First-principles data

According to r²SCAN+rVV10, TiSi6(BH4)4F24 (I222) has an energy of formation of -2.05 eV per atom.
According to G0W0@r²SCAN, before the exciton, ZrSnO3 (P2_1/c) has a theoretical band gap by G0W0, before the exciton of 3.51 eV.
According to r²SCAN, Cu3AsSe2S2 (C2) has a shear modulus of 30 GPa and a Young's modulus of 80 GPa.
According to GGA-PBEsol, Zr32BC24N7 (P4/mmm) has a volume of 12.6 Å³ per atom.
At the r²SCANh level, Cd27Be6Ga2S35 (P1) shows a volume of 22.8 Å³ per atom.
According to HSE, Mg2CdF6 (Pbcn) has a theoretical band gap of 6.94 eV.
According to r²SCAN, B2 PdBe (Pm-3m) has an energy of formation of -0.58 eV per atom.
At the r²SCAN+rVV10 level, Mg2CdTe3 (Cmc2_1) shows a density of 4.45 g/cm³, an energy above competing phases of 3 meV/atom and a cohesive energy of 2.93 eV/atom.
According to HSE06 with spin-orbit coupling where it matters, over all directions, Ca4CdO5 (I4/m) has a mean electron mass of 0.42 electron masses.
At the r²SCAN level, CaY5Al3 (Pnma) shows a shear modulus of 31 GPa and a Young's modulus of 77 GPa.
At the r²SCAN+rVV10 level, KAgCuNbSe4 (Ama2) shows an energy of formation of -0.79 eV per atom.
According to r²SCAN, Cu2BeSiTe3Se (P1) has an energy of formation of -0.27 eV per atom.
According to r²SCAN+rVV10, ScZrGe2 (Amm2) has a mean energy of a set of vacancies of 2.00 eV.
According to HSE, SnMo3O8 (P3m1) has a theoretical least direct gap of 2.44 eV and a density of 6.63 g/cm³.
At the GGA-PBEsol level, Sc5Ir3 (P63/mcm) shows a bulk modulus of 112 GPa.
According to r²SCAN+rVV10, the (10-11) surface plane of CdSnTe2 (R3m) has a surface energy of 0.36 J/m².